Computed values

compound & symmetry & system & functional & result \\
\hline
Mg15OsBr6Cl26 & R-3m & - & DFT-HSE06 & calculated smallest valence-to-conduction band separation at the same k-point 3.76 eV; calculated E_gap with SO coupling 3.45 eV \\
Li2PaBr6 & P-31m & (0001) facet, slab: large & the study of adsorption in HSE06+D4 (starting from r2SCAN+rVV10's structures) & E_ads of CO (HSE06+D4) -0.13 eV \\
Sr3WO6 & P21/c & - & r2SCANh & calculated smallest valence-to-conduction band separation at the same k-point 4.55 eV; calculated E_gap with SO coupling 4.31 eV; ρ_calc 6.15 g cm⁻³; signed distance to the hull of all other phases (positive above) 6 meV atom⁻¹ \\
Li2Ba2Mg2Al2GeSiN8 & C2 & - & DFT-r2SCAN & B0 117 GPa \\
Mg2CdP2 & I-42d & - & HSE06 with spin-orbit coupling & calculated VBM–CBM gap 1.98 eV \\
LaMgZnTaO6 & P42/n & - & r2SCAN+U, scaled to measurement & Mn²⁺ emission energy (r2SCAN+U) 2.46 eV \\
K2La5In2Te6 & R-3m & - & r2SCAN+rVV10 & total magnetic moment per atom 0.00 μB per atom \\
half-Heusler ZrIrAs & - & - & DFT-HSE06 & calculated VBM–CBM gap 1.07 eV \\